{"formula": "Au2Cu4Pt3", "sg": "C2/m, #12", "xc": "DFT-r2SCAN", "imaginary part of the interband dielectric function at 0.5 eV": 81, "imaginary part of the interband dielectric function at 0.75 eV": 53, "imaginary part of the interband dielectric function at 1 eV": 44, "imaginary part of the interband dielectric function at 1.25 eV": 36, "imaginary part of the interband dielectric function at 1.5 eV": 29, "imaginary part of the interband dielectric function at 2 eV": 19}
{"formula": "AlMgCa", "sg": "Imma, #74", "xc": "DFT-r2SCAN", "imaginary part of the interband dielectric function at 3 eV": 9.0, "imaginary part of the interband dielectric function at 5 eV": 3.5}
{"formula": "Sn2ZnY", "sg": "P4/mmm, #123", "xc": "DFT-r2SCAN", "imaginary part of the interband dielectric function at 3 eV": 12, "imaginary part of the interband dielectric function at 5 eV": 7.2}
{"formula": "Au7Zn2", "sg": "P-3m1", "xc": "DFT-r2SCAN", "imaginary part of the interband dielectric function at 3 eV": 6.7, "imaginary part of the interband dielectric function at 5 eV": 4.5}